DFT results

With rev-vdW-DF2, we obtain for F loss from Ta(NH$_3$)F* to give Ta(NH$_3$)* and F* on the N-terminated (10$\bar{1}$1) facet of epsilon-TaN a d$_{TS}$(Ta-F), breaking bond of 3.04 angstrom, a transition-state imaginary-mode wavenumber with immobile slab atoms, sign dropped of 71 cm⁻¹, a net QTAIM charge on the adsorbate in the transition state of 0.43 e and a ΔZPE‡ (forward) of -0.02 eV.